Computed values

We ran LDA on Lu2NO [R-3m] and found that its calculated band gap is 0.00 eV.
When rocksalt MgSe [Fm$\bar{3}$m, cubic] ((001)-plane biaxial strain: -1%) is calculated with GW (G0W0@LDA), the calculated band gap is 2.70 eV. Experimentally, unstrained MgSe (zincblende, F-43m) has a band gap of 4.0 eV.
When Sn$_2$Si$_3$Ge$_3$ [Pm, monoclinic] (under uniaxial strain of +2% in the [001] direction, other dimensions fixed) is calculated with r²SCAN (remark: doubtful: the gap is so narrow that the bands may be crossed or inverted), the calculated band gap is 0.02 eV.
When WSnS2Se2 [P-3m1] is calculated with rVV10+SOC, the calculated band gap is 0.00 eV.